Formula & Case & Method & Remark & Result \\
\hline
freestanding (101)-oriented tetragonal ZrO₂ (P42/nmc) thin film with a thickness of 2 cation layers & bare slab, Miller indices for a 3.6 × 3.6 × 5.2 Å cell & LDA on r²SCAN+rVV10 geometries & not checked against measurements & surface energy (mean of both faces) 1.36 J/m²; energy relative to the bulk monoclinic (P21/c) phase 1021.7 meV per cation; energy of the crystal that it was cut from relative to the bulk monoclinic (P21/c) phase 54.7 meV per cation; magnitude of the difference between its faces' vacuum levels 0.00 eV \\
gaseous Co(OAc) & name: (acetato)cobalt & ωB97M-V//ωB97X-D3(BJ) & - & Co 3d share of the orbital emptied by vertical ionization 77 %; Co 4s share of the orbital emptied by vertical ionization 20 %; root-mean-square radius of the orbital emptied by vertical ionization 1.1 Å \\